crystal & symmetry & system & method & remark & result \\
\hline
(dimethylamino)trimethylsilane adsorbed on clean Cu(110) & - & intact molecule, surface coverage 0.93 nm^-2 & vdW-DF2 & - & length of the shortest adsorbate-to-surface N-Cu bond 2.37 Å \\
Ga3AlP4 & P-43m & interstitial B atom (B_i), atomically ordered alloy, each species in equilibrium with its pure elemental phase & r2SCAN with HSE06 band edges & a lower state may be missing; not checked against measurements & defect formation enthalpy with the Fermi energy at midgap 3.99 eV; thermodynamically stable charge state at EF = E_VBM + Eg/2 1 e \\
a-In–Ga–Zn–O with cation ratio In:Ga:Zn = 1:4:1 & - & O atom (of those within 4 Å) whose 1s level changes most at an O vacancy (charge 0) & LAK ΔSCF on r2SCAN geometries & not checked against measurements; a learned potential made the glass; some sites may ionize in a larger cell; some sites include a lasting rearrangement of the glass & site-averaged O 1s CLS in 1 In + 1 Ga + 1 Zn coordination (3 sites, site BE minus mean O BE in the defect-free film) -0.67 eV \\
polar o-Hf0.75Zr0.25O2 with 3.12% of the cations replaced by Ca and 1.56% of the O sites left vacant as compensation & - & no applied stress, one SQS realization with cell contents Hf23Zr8CaO63 & HSE06 hybrid DFT & not checked against measurements & orientationally averaged ε∞ 4.43 \\